Q: What does LAK on r2SCAN geometries give for an O atom (bonded to 4 Zn; 3.27 Å from the defect) at an O vacancy (charge +2; the missing O was bonded to 2 In and 2 Zn; nearest metals Zn at 2.2 Å, In at 2.4 Å, In at 2.4 Å, Ga at 3.0 Å and Zn at 3.5 Å) in amorphous-phase InGaZnO4 (remark: such values missed their lab check; a learned potential made the glass; includes a lasting rearrangement of the glass)?
A: The nuclear quadrupole coupling constant C_Q of ¹⁷O is 2.61 MHz.